{"formula": "an O vacancy near the interface of monoclinic HfO2(001) on amorphous SiO2", "case": "2.5 Å into the monoclinic HfO2 from interface 1, at a site bonded to 4 Hf", "xc": "HSE06 hybrid DFT", "remark": "one site in one model; this method missed its lab check", "vertical level above valence band of monoclinic HfO2 (charge 0 to -1) [eV]": 5.94, "relaxation energy after the vertical transition (charge 0 to -1) [eV]": 0.85, "vertical level above valence band of monoclinic HfO2 (charge -1 to 0) [eV]": 4.17, "relaxation energy after the vertical transition (charge -1 to 0) [eV]": 0.92, "mass-weighted displacement ΔQ between the charge states (0/-1) [amu^½ Å]": 2.8}